When WNbCN in I4₁md, tetragonal is calculated with HSE06, the formation energy is -0.30 eV per atom. When NiCuGa in Amm2 is calculated with PET-OMat-S (machine-learned potential), the formation energy is -0.14 eV per atom. When CuAgAl2Te4 in I-4 is calculated with r2SCAN, the formation energy is -0.43 eV per atom. We ran LDA on CdPbBr₂I₂ in C2/m, monoclinic and found that its formation energy is -1.01 eV per atom. We ran HSE06 on ordered In₀.₅Ga₀.₂₅Al₀.₂₅Sb₀.₅As₀.₂₅P₀.₂₅ in Cm, monoclinic and found that its formation energy is -0.32 eV per atom. We ran HSE06 on Rh₉Ta₂Zr in P-3m1, trigonal and found that its formation energy is -0.84 eV per atom. We ran r²SCAN+rVV10 on ordered Mg₀.₅Hg₀.₅Se in Cm, monoclinic (remark: doubtful: it includes the strain energy of another functional's geometry) and found that its formation energy is -0.82 eV per atom. When ordered HgS₀.₂₅Se₀.₂₅Te₀.₅ in I-42m, tetragonal is calculated with PBEsol, the formation energy is -0.16 eV per atom. We ran r²SCAN+rVV10 on TaTiMoS6 in P3m1 and found that its formation energy is -1.25 eV per atom. In experiments on MgGeO3 (phase not stated), the formation enthalpy is -1208.3 kJ/mol (298 K). We ran LDA on MgGeO3 in C2/m (remark: doubtful: it includes the strain energy of another functional's geometry) and found that its formation energy is -2.44 eV per atom. We ran LDA on Pb3Si2 in R-3m and found that its formation energy is 0.33 eV per atom. We ran LDA on ordered Al₀.₄In₀.₆P₀.₈Sb₀.₂ in R3m, rhombohedral and found that its formation energy is -0.28 eV per atom. When ordered Sc₀.₅In₀.₂₅Al₀.₂₅N in P3m1, trigonal is calculated with PBEsol, the formation energy is -1.20 eV per atom. We ran AM05 on Zr3TiN4 in Pmm2 (remark: doubtful: it includes the strain energy of another functional's geometry) and found that its formation energy is -1.96 eV per atom. We ran PET-OMAD-S (machine-learned potential) on Al₂CuAg in Pmm2, orthorhombic and found that its formation energy is -0.08 eV per atom. When CoRh₃Ca₂ in R-3m, rhombohedral is calculated with r2SCAN, the formation energy is -0.34 eV per atom. When ordered In₂CS₀.₅Se₀.₅ in I-4, tetragonal is calculated with revTPSS (remark: doubtful: it includes the strain energy of another functional's geometry), the formation energy is 0.18 eV per atom. We ran PBEsol on Al2CS in P-4m2 and found that its formation energy is -0.53 eV per atom. When ZnRh₂Ta in I4/mmm, tetragonal is calculated with HSE06 (remark: doubtful: it includes the strain energy of another functional's geometry), the formation energy is -0.79 eV per atom. We ran HSE06 on Fr2Ag3Au3S4 in P-1 (remark: doubtful: it includes the strain energy of another functional's geometry) and found that its formation energy is -0.53 eV per atom. When double perovskite InNaRb₂F₆ is calculated with PET-MAD-S 1.6 (machine-learned potential), the formation energy is -3.04 eV per atom. When silver tetrathiophosphate in Pmn2₁, orthorhombic is calculated with optB88-vdW (remark: doubtful: it includes the strain energy of another functional's geometry), the formation energy is -0.26 eV per atom. When Ir₃YB₂ in P6/mmm, hexagonal is calculated with HSE06 (remark: doubtful: it includes the strain energy of another functional's geometry), the formation energy is -0.84 eV per atom. We ran optB88-vdW on ordered YSe₀.₅S₀.₅ in R3m, rhombohedral (remark: doubtful: it includes the strain energy of another functional's geometry) and found that its formation energy is -2.07 eV per atom. We ran r²SCAN+D3(BJ) on cadmium metastannate in P2₁/m, monoclinic and found that its formation energy is -1.57 eV per atom. We ran r²SCAN+SOC on ordered In₀.₅Ga₀.₅Al₂PBi₂ in Cm, monoclinic and found that its formation energy is -0.14 eV per atom. We ran PBEsol on Hf₃Te₂Se in R32, rhombohedral and found that its formation energy is -0.88 eV per atom. When Hf₂CSn MAX phase in P6₃/mmc, hexagonal is calculated with MS1 (remark: doubtful: it includes the strain energy of another functional's geometry), the formation energy is -0.81 eV per atom. We ran SCAN+rVV10 on MoV₃Si₂Ge₂ in Pmm2, orthorhombic and found that its formation energy is -0.22 eV per atom. We ran r2SCAN on CdCaSrAsP in Cmc2₁, orthorhombic and found that its formation energy is -1.14 eV per atom. We ran PET-OMat-S (machine-learned potential) on GaIr₃Lu₂ in R-3m, rhombohedral and found that its formation energy is -0.88 eV per atom. When TaMoW2 in Fm-3m is calculated with PBEsol, the formation energy is -0.07 eV per atom.